First-principles data

With DFT (r2SCAN), we obtain for Nb$_{2}$Cr$_{3}$Si (space group R$\bar{3}$m) a DOS at the Fermi level of 0.47 per eV per atom.

With DFT (r2SCAN), we obtain for CoInSb (space group F$\bar{4}$3m) a bulk modulus B of 75 GPa.

Calculations on NaBeB$_{3}$O$_{6}$ (space group Pna2$_{1}$) with DFT (r2SCAN) yield a calculated VBM–CBM gap of 6.06 eV.

With DFT (r2SCAN), we obtain for Y$_{2}$PdSi$_{2}$ (space group C2/m) an avg. Bader charge (Y) of 1.61 e, an avg. Bader charge (Pd) of -1.11 e and an avg. Bader charge (Si) of -1.05 e.

Calculations on Sc$_{5}$ZrPd$_{4}$ (space group P4/mmm) with DFT (r2SCAN) (remark: metallic, and in good metals electrons carry most of the heat) yield a ratio of bulk modulus to shear modulus of 2.49, a longitudinal sound velocity v$_{L}$ of 4.98 km s⁻¹, a shear sound velocity of 2.55 km s⁻¹, a v$_{m}$ of 2.85 km s⁻¹, a characteristic Debye temperature Θ of 318 K and a minimum phonon thermal conductivity of 0.79 W/mK.

Calculations on BiMg2SbO6 (space group R3) with DFT (r2SCAN) yield an electron effective mass m$_{n}$* (density of states) of 0.85 m_0, a 300 K effective density of conduction-band states N$_{C}$ of 2e+19 cm^-3, a ΔE to next CB of 2.20 eV, a m$_{h}$ of 3.0 m_0, a m$_{h}$* (DOS) of 9.0 m_0 and a 300 K effective density of valence-band states N$_{V}$ of 6.8e+20 cm^-3.

Calculations on SrRhGeN (space group P4/nmm) with DFT (r2SCAN) (remark: metallic, and in good metals electrons carry most of the heat) yield a ratio of bulk modulus to shear modulus of 2.06, a longitudinal sound velocity v$_{L}$ of 5.21 km s⁻¹, a shear sound velocity of 2.83 km s⁻¹, a v$_{m}$ of 3.15 km s⁻¹, a characteristic Debye temperature Θ of 360 K and a minimum phonon thermal conductivity of 0.89 W/mK.

Calculations on KNa2CuO2 (space group I4mm) with r2SCAN shifted to the HSE06 gap yield an optical absorption edge at 1 μm⁻¹ (direct transitions only) of 4.00 eV, a calculated E$_{onset}$ − E$_{g}$ of 0.72 eV, an optical absorption edge at 10 μm⁻¹ (direct transitions only) of 4.49 eV, an α at 589 nm (direct transitions only) of 0.00 per μm and a limiting efficiency of a 0.5-micrometre-thick solar cell based on the direct absorption spectrum of 0.1 %.

With DFT (r2SCAN), we obtain for CsGd$_{2}$F$_{7}$ (space group Cmmm) a calculated VBM–CBM gap of 6.39 eV.

With r2SCAN+rVV10, we obtain for Cs$_{3}$Eu$_{2}$I$_{2}$Br$_{5}$ (space group I4/mmm) a distance to the convex hull of 30 meV atom⁻¹, a cohesive energy of the solid of 3.55 eV per atom, a calculated density of 4.31 g cm⁻³ and a formation energy E$_{f}$ calculated with spin–orbit coupling (SOC) of -2.089 eV per atom.

With r2SCAN shifted to the HSE06 gap, we obtain for Ag2Ta2O3F6 (space group P212121) a long-wavelength refractive index of 1.78, an optical permittivity ε$_{opt}$ of 3.15, a refractive index n (λ = 589 nm) of 1.80, a zero-frequency electronic birefringence Δn(0) of 0.022, a birefringence value (Δn) at λ = 589 nm of 0.025 and an Abbe number of 37.

Calculations on Rb$_{2}$LiNiCl$_{6}$ (space group P$\bar{3}$m1) with r2SCAN+U+rVV10 yield a minimum Ni–Cl interatomic distance of 2.34 Å, a minimum Li–Cl interatomic distance of 2.48 Å and a minimum Rb–Cl interatomic distance of 3.40 Å.

With DFT (r2SCAN), we obtain for Mg$_{2}$CuAl$_{3}$ (space group P6$_{3}$/mmc) a small-sphere absorption in water over the 400–700 nm range of 7.1 μm²/μm³ and a small-sphere absorption in water over the 700–1350 nm range of 2.2 μm²/μm³.

Calculations on Zn3KCs4F12 (space group Im-3m) with DFT (r2SCAN) yield a DOS at the Fermi level of 0.28 per eV per atom.

Calculations on 1T-vanadous chloride with r2SCAN+U+rVV10 yield a largest magnetic moment from the spin density integrated over an atomic sphere of 2.47 μB.

Calculations on cubic GdCu$_{5}$ with DFT (r2SCAN) yield a lightness (L*) of 80, a CIELAB a* of 4, a CIE b* of 1 and a chroma in the CIE L*a*b* colour space of 4.